Computed values

formula & space group & case & theory & remark & result \\
\hline
Si$_{3}$Ge (P-4m2) doped to a level of 2.5×10²⁰/cm³ by replacing 0.694% of its Si with P & - & ordered alloy, periodic array of neutral dopants, site beside 4 Si, at the undoped r2SCAN lattice, site symmetry -42m, no spin-orbit coupling & DFT (r2SCAN) & the same calculation in HSE06 missed its lab check; another form is close in energy, and other methods may prefer it & calculated energy gap change of the dopant-free host with an equal number of excess electrons in a homogeneous neutralizing background 0.000 eV \\
a-InGaZnO$_{4}$ obtained at a quenching rate of 3 K ps⁻¹ & - & O atom (bonded to 1 In and 3 Zn; 2.63 Å from the defect) at an O vacancy holding two H (charge 0; as two H on metals; the missing O was bonded to 3 Ga; nearest metals Ga at 1.6 Å, Ga at 2.1 Å, Ga at 2.8 Å, Ga at 2.9 Å and Zn at 3.3 Å) & LAK on r2SCAN geometries & such values missed their lab check; a learned potential made the glass; includes a lasting rearrangement of the glass & C_Q(¹⁷O) -1.49 MHz \\
the gas-phase protolysis SiH2Cl2 + H2O2 → SiHCl2OOH + H2 & - & - & PW6B95-D3(BJ)//ωB97X-D3(BJ) & - & ΔH$_{rxn}$ at 298 K -85.5 kJ mol⁻¹ \\
SiC & F$\bar{4}$3m, #216 & Shockley partial with its Burgers vector at 30° to the dislocation line, Burgers vector 1/6⟨112⟩, line along ⟨110⟩, glide plane (111), core structure: shuffle set, without the glide set's core column, dipole array with cores 14 Å apart & DFT (r2SCAN) & this method missed its lab check; the cell has little or no gap, so it may not be converged; the structures' cores lie at unlike spacings & E$_{core}$ − E$_{core}$(lowest structure in r2SCAN), C/Si core average 0.852 eV/Å \\